Calculated properties

When the Ge_P defect in Ca₃Si₂P₄ (space group P2₁/c) is calculated with the study of a defect (r²SCAN, against HSE06's band edges), the defect formation energy at mid-gap under the most favorable growth conditions is 0.67 eV.